First-principles data

With hybrid DFT (HSE06), we obtain for LaGaTe2 (Pmc21) a V/N of 29.4 Å³/atom.
With hybrid DFT (HSE06), we obtain for Rb5NaSOTe (P4mm) a V/N of 42.4 Å³/atom.
Calculations on Be2Sn2P3As (C2) ((001)-plane biaxial strain: -2.4%) with DFT (PBEsol) yield a V/N of 19.5 Å³/atom.
Calculations on Fe7Al2 (P-3m1) (3 GPa) with DFT (PBEsol) yield a V/N of 11.1 Å³/atom.